Calculated properties

PBE+U gives tetragonal WSO6 [P4mm, tetragonal] a volume per atom of 12.9 Å³ per atom.
PBE gives Cu2ScGaO4 [P-3m1] (remark: without LO-TO splitting) a highest-frequency Γ mode without LO–TO splitting of 713 cm⁻¹.
WC gives Ga2AlN2Sb [P3m1] a volume per atom of 16.0 Å³ per atom.
PBEsol predicts that CuPt-ordered InGaSb2 has a volume per atom of 31.6 Å³ per atom.
AM05 predicts that rhombohedral lithium metathioborate [R3m, rhombohedral] (at 4 GPa) has a volume per atom of 14.2 Å³ per atom.
PBE gives triclinic Ag2InAlO4 [P-1, triclinic] (C2/m order) a volume per atom of 13.3 Å³ per atom.
PBE predicts that tetragonal Hf3TiO8 [I-42m, tetragonal] has a conduction-band effective mass of 3.03 m_0.
HSE06@PBE predicts that tetragonal lanthanum oxide chloride [P4/nmm, tetragonal] has a calculated band gap of 6.19 eV.
PBE predicts that cubic Mg3Sn [Pm-3m, cubic] (remark: doubtful) has an average vF of 9.717 10⁵ m/s.
Tersoff (force field) gives monoclinic silicon(IV) oxide [C2, monoclinic] (+2% biaxial strain in the (001) plane) a total energy per atom referenced to zero strain of 5.108 meV/atom and a mean in-plane stress σ∥ (positive = tensile) of 2.199 GPa.
PBE gives monoclinic GaB4P5 [Cm, monoclinic] a conduction-band effective mass of 0.30 m_0.
MACE-MPA-0 (machine-learned potential) gives orthorhombic SnSiO4 [Cmmm, orthorhombic] (+0.5% uniaxial strain along [100]) a volume per atom of 10.2 Å³ per atom.